Computed values

Calculations on Si(nPr)Cl3 adsorbed on hydroxylated monoclinic ZrO2(-111), with 4.5 bridging OH per nm² (coverage 0.75 per nm², intact) with r2SCAN+rVV10 (remark: partly dissociated, with a bond stretched by over 18%; at best metastable, as a reacted form is lower in r2SCAN+rVV10; a bond of the surface opens) yield a shortest Cl-Zr bond length between adsorbate and surface of 2.67 Å, a shortest Si-O bond length between adsorbate and surface of 1.75 Å, a minimum H-bond length, surface O-H···Cl (H···acceptor distance) of 2.00 Å, a largest change in Si-Cl bond length on adsorption of 0.538 Å and a largest change in Si-C bond length on adsorption of 0.062 Å.